Simulation summary

WC predicts that tetragonal BaAgN2 (P4/mmm) has a density of states within about 0.2 eV of the Fermi level of 1.105 states/eV per atom, a mean Fermi velocity of 3.019 10⁵ m/s, a shear modulus (Hill average) of 26.99 GPa, a Young's modulus (Hill average) of 73.03 GPa, an elastic constant C11 of 180.2 GPa and an elastic constant C12 of 97.13 GPa.

PET-OMat-S+D3(BJ) (machine-learned potential) predicts that diamond (carbon) (ε_biax = -1.5% in the (110) plane) has an energy relative to the unstrained cell of 9.835 meV/atom and a mean in-plane stress, positive in tension of -19.22 GPa.